[r2SCAN+rVV10] amorphous Si2N2O with 1.7 NH2, 3.4 OH and 3.4 NH per nm², reaction Ru(tmm)(CO)3 → Ru(tmm)(CO)2* + CO (Ru(tmm)(CO)3 = tricarbonyl(trimethylenemethane)ruthenium), 1.18 nm² cell (remark: one patch of a glass that a learned potential made; the slab has a lower form): q_B(reacting O, TS) from Bader charge analysis = -1.45 e, q_B(reacting Ru, TS) from Bader charge analysis = 0.90 e, q_B(reacting C, TS) from Bader charge analysis = 1.09 e
[LAK] oxygen vacancy in Pt(111)/amorphous Al2O3/Pt(111) capacitor stack, in a-Al2O3, 5.6 Å from the outermost atomic plane of the electrode at interface 1, coordinated by 4 Al, 9.9×10¹³ cm⁻² (remark: one site in one model; the defect moves or rebonds away from this site; only metastable here; run without spin): defect charge q for the Fermi level at that of the electrode = 2 e, Bader electron transfer from the defect to the electrode = 0.93
[rev-vdW-DF2] bare m-HfO2(001) surface, ordered monolayer of the sulfonic acid C12H26O3S (R-SO3H → RSO3* + H*, R = dodecyl, H* on a surface anion), packing density 2.53 molecules/nm², 2 per supercell (remark: not checked against measurements; includes a rearrangement of the surface): energy change per molecule on reaction of the gas with the uncoated surface (negative if energy is released) = -3.85 eV, energy change per unit area on reaction of the gas with the uncoated surface (negative if energy is released) = -9.7 eV/nm²
[transition-state theory on r2SCAN+rVV10] W(110) (clean surface), reaction HfCp(NMe2)3 → Hf(NMe2)3* + C5H5* (HfCp(NMe2)3 = (cyclopentadienyl)tris(dimethylamido)hafnium), lateral cell area 1.13 nm², under 10 Pa of gas (remark: this method missed its lab check on sticking probabilities; a higher saddle may lie on the way; crowded by its periodic images; the adsorbed molecule has a nearly broken bond; the product can fall back, so it assumes a further step that takes 1 s; the saddle may be that of another motion; with estimated vibrations): log10 of the net rate per site in s⁻¹ at 150 °C, for this reaction in the absence of competing ones = -7.0, log10 of the net rate per site in s⁻¹ at 250 °C, for this reaction in the absence of competing ones = -6.0, log10 of the net rate per site in s⁻¹ at 350 °C, for this reaction in the absence of competing ones = -5.4, log10 of the net rate per site in s⁻¹ at 450 °C, for this reaction in the absence of competing ones = -5.0
[HSE06] α-quartz SiO2 [P3221, No. 154], scandium at the silicon position, charge +1, spin 1, about C1 symmetry, nucleus: Si with 4 O at 1.59 to 1.67 Å, 3.96 Å from the atom with the most spin (remark: a lower, rearranged state exists; the isotropic part lacks core polarization): Si-29 contact hyperfine constant = 18.8 MHz, axial spin-dipolar term b of the ²⁹Si A-tensor (A∥ = a_iso + 2b) = -0.60 MHz
[HSE06 ΔSCF on r2SCAN+rVV10 geometries] clean Cu2O(111), Cl atom (bonded to Cu of the surface) of the adsorbed product of the step HfCl4 → HfCl3* + Cl*, at a coverage of 0.81/nm² (remark: its lab check passed, but had no case like this; another termination may be more stable; the surface is metastable, as it has a lower form; the product may have lower forms; less sure, as electrons probably drifted into a level that the hole pulls down): Cl 2p3/2 XPS peak position on a binding-energy scale zeroed at the adsorbate-free surface's vacuum level and calibrated with one measured line = 202.32 eV
[r2SCAN+rVV10] bare GaAs(110) surface, reaction In (adatom) + Ga (top layer) → In (top layer) + Ga (adatom) (an adatom's exchange into the top layer), slab model with a 1.35 nm² lateral cell (remark: not checked against measurements): energy of reaction = 0.48 eV
[r2SCAN+rVV10] one H2 molecule on free-standing graphene with a divacancy, in the physisorbed state (remark: the molecule can also react with the sheet): largest shift in position of a sheet atom = 0.00 Å, total spin magnetic moment = 0.00 μB
[r2SCAN+rVV10//rev-vdW-DF2] the reaction CHCHCHCCH* → CHCHCCH* + CH* on Ni/Si-terminated NiSi(010) (axes b < a < c) (remark: not checked against measurements): Δ_rE for separately adsorbed species = -0.41 eV
[r²SCAN] wurtzite AlN [P63mc], Ti on Al's site next to interstitial H, charge 0, Cs symmetry, local vibrational mode: the highest of 3, mainly a stretch of Ti-H: fraction of the mode's kinetic energy localized on the defect's H atom = 0.98, angle of the mode eigenvector to the crystallographic c axis at the defect's hydrogen atom = 74 degrees
[PBEsol] perovskite SrTiO3 supercell of 8 formula units with 2 Ti replaced by In and 1 O removed, most stable configuration found, fully relaxed, P1 symmetry, pseudocubic a ≤ b ≤ c (remark: not checked against measurements; omits the quantum motion that keeps real SrTiO3 non-polar; includes local shifts around the defects): mean polar off-centring of titanium along the a axis = 0.030 Å, average polar shift of Ti in the b direction = 0.035 Å, average polar displacement of Ti along c = 0.088 Å
[B2GP-PLYP-D3(BJ)//ωB97X-D3(BJ)] gas-phase dissociative ionization e⁻ + SbEtCl2 → SbCl2⁺ + C2H5 + 2 e⁻ (remark: not checked against measurements): 0 K thermochemical threshold energy = 10.65 eV
[rev-vdW-DF2] bare Cu(100), ordered monolayer of the thiol C2H6S (R-SH → RS* + ½ H2, R = ethyl), 4.51 molecules per nm², 2 per cell (remark: not checked against measurements): bare-substrate work function = 4.81 eV
[r2SCAN+rVV10] wurtzite-type AlN doped with silicon on 8.33% of the cation sites and carbon on 8.33% of the anion sites, zero external stress, random alloy modelled by one Al44Si4C4N44 SQS: average Z*_Born(C) for directions perpendicular to c = -2.58 e, average cc component of the Born effective charge tensor of C = -2.71 e
[r²SCAN] rhombohedral BaTiO3, boron interstitial defect: shortest B–O bond length, q = +3 = 1.36 Å
[B2GP-PLYP-D3(BJ)//ωB97X-D3(BJ)] the gas-phase dissociative ionization e⁻ + GeH(OMe)3 → Ge(OMe)3 + H⁺ + 2 e⁻ (remark: not checked against measurements): 0 K thermochemical threshold energy = 17.00 eV
[r2SCAN+rVV10] wurtzite-structure AlN with 25% of its cation sites occupied by Sc, (0001)-oriented film at +3% biaxial strain, single Al36Sc12N48 special quasirandom structure (remark: the same calculation in HSE06 missed its lab check): calculated band-gap energy (counting any defect levels) = 3.26 eV
[r²SCAN] amorphous InGaZnO4 of low density (5.24 g/cm³), Ga atom (neighbours O at 1.83, 1.88 and 1.91 Å; H at 1.58 Å; nearest metal Zn at 2.70 Å; 1.55 Å from the defect) at an O vacancy holding one H (charge +1; as H on metal; the missing O was bonded to 1 In, 1 Ga and 1 Zn; nearest metals Ga at 1.5 Å, Zn at 2.4 Å, In at 3.3 Å, Zn at 3.4 Å and Zn at 3.4 Å) (remark: not checked against measurements; a learned potential made the glass; without the cell's charged background, about 0.2 eV higher per unit of positive charge; with the core hole its sign may differ): Ga 1s binding energy shift in the initial-state approximation, relative to the Ga mean in the pristine film = 0.27 eV, initial-state gallium 1s core-electron binding energy minus that of the same atom without the defect = 0.44 eV
[RPBE] Σ5 (210)[001] symmetric tilt grain boundary in rock-salt TiC (remark: not checked against measurements): grain boundary energy = 2.033 J/m^2
[r2SCAN+rVV10] Al0.75Sc0.25N:Y (8.33 cat%), layered hexagonal structure with the layers fixed flat, zero external stress, random alloy modelled by one Al32Sc12Y4N48 SQS (remark: not checked against measurements): relative energy (wurtzite phase = 0) = 123.3 meV per formula unit
[r2SCAN+rVV10] otherwise H-terminated Si(110), band of the rock of SiH2 bonded to Cl and Si (mixed with the motion of the slab's own bonds; Si-Cl stretch of Cl bonded to Si; one mode per cell) at the reacting site after the step SiH2Cl2(g) → SiH2Cl* + Cl* (at two bonded surface atoms (bare Si and bare Si)), computational cell 1.3 nm² in area (remark: the product may have lower forms): vibrational frequency in the harmonic approximation = 491 cm-1
[ωB97M-V/SMD//B3LYP-D4] third transition state in the aqueous cleavage of the Si-F bond of Si(OSiH3)(OH)2-F (a cluster model of fluorinated SiO2) by acid hydrolysis with H3O⁺, 3 further explicit waters, etchant at 1 mol/L, associative path; at this point: Si-F breaks and H transfer: bond order (Wiberg) of the Si–F linkage to the departing fragment = 0.21, partial charge on the central Si from IAO population analysis = 1.93 e, IAO charge on the leaving F = -0.57 e
[optB88-vdW//rev-vdW-DF2] reaction MoOCl4(g) + 3/2 N2H4(g) → Mo(s) + 3/2 N2(g) + 4 HCl(g) + H2O(g) (remark: this method missed its lab check, putting depositions too far uphill): reaction energy without zero-point or thermal corrections = 0.65 eV, thermodynamic driving force as ΔG of reaction at 200 °C, each gas at 1 bar = -2.50 eV, thermodynamic driving force as ΔG of reaction at 300 °C, each gas at 1 bar = -3.04 eV, thermodynamic driving force as ΔG of reaction at 400 °C, each gas at 1 bar = -3.59 eV
[B2GP-PLYP-D3(BJ)//ωB97X-D3(BJ)] dissociative electron capture by gaseous MoO2Br2 to give MoOBr2 + O⁻ (remark: not checked against measurements): 0 K thermochemical threshold energy = 5.04 eV